How well do first-principles methods describe Gd3Ni6Ga2 (Im-3m)?

Lattice constant a. Measurements give 8.921 Å (Ce3Ni6Si2 type). Calculations give 8.954 Å with PBE+U.